First-principles data

At the PBE0 level, the aluminum–lutetium complex (Al_{Hf}–Lu_{Hf}) in monoclinic HfO2 in P21/c shows a binding energy for Al_{Hf}^{-} + Lu_{Hf}^{-} → (Al_{Hf}-Lu_{Hf})^{2-} (positive means attraction) of 0.01 eV.
At the HSE06 level, the germanium–magnesium complex (Ge_{Zr}–Mg_{Zr}) in baddeleyite (ZrO2) shows a binding energy for EF = Ev + Eg/2 (positive means attraction) of 0.23 eV and a binding energy for n-type limit, EF = Ec (positive means attraction) of -0.37 eV.
According to HSE06, the lithium–scandium complex (Li_{Ga}–Sc_{Ga}) in GaN has a binding energy for p-type limit, EF = Ev (positive means attraction) of 0.07 eV, a binding energy for EF = Ev + Eg/2 (positive means attraction) of 0.10 eV, a binding energy for n-type limit, EF = Ec (positive means attraction) of 0.10 eV and a binding energy for neutral pair from neutral constituents (positive means attraction) of 0.07 eV.
According to PBE0, the magnesium–magnesium complex (Mg_{Hf}–Mg_{Hf}) in monoclinic ordered Hf0.5Zr0.5O2 in Pc (alloy with ordered site occupancy) (remark: the host may rearrange around Mg_Hf–Mg_Hf(-2)) has a binding energy for Mg_{Hf}^{-} + Mg_{Hf}^{-} → (Mg_{Hf}-Mg_{Hf})^{2-} (positive means attraction) of 1.28 eV.